rutile hafnium dioxide(001) surface, film 4.8 angstroms in thickness by HSE06@PBE -> calculated direct gap E_g,dir 4.109 eV; vs lab value: bulk HfO2 (phase not stated): smallest direct gap 5.9 eV
CdInAlO4 [R3m], neutral In-on-Al antisite, 28-atom cell, from the pure elements by DFT (PBE) (remark: doubtful: it includes the strain energy of another functional's geometry) -> E_form 4.16 eV